First-principles data

formula; system; theory; remark; change in the vacuum level from the unmodified surface, with potentials aligned deep in the slab [eV]
initially clean m-HfO₂(-111) with an adsorbed HF density of 0.8 × 10¹⁴ cm⁻²; 1.31 nm² slab cell; RPBE//r2SCAN+rVV10; a rebuilt layer, which a real surface needn't reach; -0.14
Si(111), with one H on each top Si atom, after replacing 7.8 H per nm² by I; 1.15 nm² cell; RPBE//r2SCAN+rVV10; r2SCAN+rVV10 missed its lab check on level shifts; 0.22
α-cristobalite SiO₂(101) featuring 4.9 non-geminal silanols per nm², after F-for-OH exchange of 4.9 per nm²; 1.63 nm² slab cell; HSE06//r2SCAN+rVV10; -; 1.11